Simulation summary

We ran r2SCAN+rVV10 on a C atom (in a molecule with no bond to the surface; bonded to 2 H, O and C) of intact adsorbed EtOH on a-Si₃N₄ with 4.3 NH₂/nm² and 4.3 NH/nm² (coverage = 0.86/nm2) (remark: one small patch, and a learned potential made the glass; the surface is metastable, as it has a lower form) and found that its shortest C–H bond length is 1.09 Å, its maximum C–H bond length is 1.10 Å, its bond length d(C-O) is 1.42 Å, its r(C-C) is 1.52 Å and its vertical position with respect to the top non-H surface atom prior to adsorption is 1.0 Å.

We ran r2SCAN+rVV10 on a C atom (in C6H18N3Ti; bonded to 3 H and N; 2.9 Å above the adsorbate-free surface's top heavy atom) of reacted TiCp(NMe2)3 (split into C6H18N3Ti (on Si and Ti) and C5H5 (on Ti)) on bare C54-TiSi2(001) (coverage 0.64 per nm²) (remark: the thin slab distorts; the surface is metastable, as it has a lower form; other products may be lower) and found that its shortest C–H bond length is 1.09 Å, its maximum C–H bond length is 1.12 Å and its bond length d(C-N) is 1.45 Å.